Crystal & Space group & Functional & D(E_F) [per eV per atom] \\
\hline
Mg8CuZn2 & C2/m & DFT (r2SCAN) & 0.29 \\
Ag₁₄AuZn & Amm2 & DFT (r2SCAN) & 0.26 \\
BaNbS₄ & C2/c & r²SCAN+rVV10 & 0.24 \\
HfTi₂Ru₃ & P4/mmm & DFT (r2SCAN) & 0.22 \\
ZrPt2Ag & I4/mmm & DFT (r2SCAN) & 0.36 \\
YMg9Zn2 & I41/amd & DFT (r2SCAN) & 0.39 \\
Sc₂Rh₅Ge & Pbam & DFT (r2SCAN) & 0.57 \\
NiPt & Pmmm & DFT (r2SCAN) & 1.09 \\